Simulation summary

2H-WSe2 (space group P63/mmc) with Mo replacing 4.17% of the W atoms (6.7×10²⁰ cm⁻³), layered bulk crystal, periodic neutral dopants, pristine r2SCAN+rVV10 cell, no SOC by LAK on r2SCAN+rVV10 geometries (remark: not checked against measurements) => number of free carriers per dopant atom in the host bands 0.00
SrTiO3 in the cubic Pm-3m structure with 12.5% of the Ti atoms replaced by Si (2.1×10²¹ cm⁻³), neutral dopants on a regular lattice, r2SCAN cell of the dopant-free crystal, SOC off by TASK on r2SCAN geometries (remark: not checked against measurements) => number of free carriers per dopant atom in the host bands 0.00
Si3Ge (P-4m2) with Ti on 6.25% of the Ge sites (7.5×10²⁰ cm⁻³), ordered alloy, periodic array of neutral dopants, at the undoped r2SCAN lattice, no spin-orbit coupling by HSE06 on r2SCAN geometries (remark: not checked against measurements) => number of free carriers per dopant atom in the host bands 0.00, calculated undoped host band gap 0.908 eV, calculated bandgap from the top of the filled bands to the bottom of the empty bands in the doped cell, on the sampled k-mesh 0.930 eV
Zn2SnO4 (P4122) with 12.5% of the Sn sites occupied by Zr (1.5×10²¹ cm⁻³), neutral dopants on a regular lattice, r2SCAN cell of the dopant-free crystal, SOC off by HSE06 on r2SCAN geometries (remark: not checked against measurements) => number of free carriers per dopant atom in the host bands 0.00, calculated undoped host band gap 3.226 eV, calculated bandgap from the top of the filled bands to the bottom of the empty bands in the doped cell, on the sampled k-mesh 3.371 eV
GaAs (F-43m) with Al on 3.12% of the Ga sites (6.9×10²⁰ cm⁻³), periodic array of neutral dopants, at the undoped r2SCAN lattice, no spin-orbit coupling by HSE06 on r2SCAN geometries (remark: not checked against measurements) => number of free carriers per dopant atom in the host bands 0.00, calculated undoped host band gap 1.304 eV, calculated bandgap from the top of the filled bands to the bottom of the empty bands in the doped cell, on the sampled k-mesh 1.345 eV
GaAs (F-43m) at 6.25% Sb occupancy of the As site (1.4×10²¹ Sb atoms per cm³), neutral dopants on a regular lattice, r2SCAN cell of the dopant-free crystal, SOC off by HSE06 on r2SCAN geometries (remark: not checked against measurements) => number of free carriers per dopant atom in the host bands 0.00, calculated undoped host band gap 1.300 eV, calculated bandgap from the top of the filled bands to the bottom of the empty bands in the doped cell, on the sampled k-mesh 1.306 eV